DFT results

Within RPBE, aluminum at a Σ19 [1-10](116) symmetrical tilt grain boundary in body-centered cubic molybdenum (1.63 solutes per nm² of boundary) (remark: the same calculation in r2SCAN missed its lab check) is found to have a min. E_seg, E(most stable segregation site) − E(most stable site in bulk Mo) of -0.58 eV.